crystal & space group & case & functional & lattice parameter a [Å] & length of lattice vector c [Å] & mean dopant–nearest-neighbour distance [Å] & relative change in mean atomic volume [%] \\
\hline
AlYO$_{3}$ & P3m1 & N replacing O (next to 1 Al), 4.76% N & PBE & 3.330 & 6.642 & 1.840 & 0.593 \\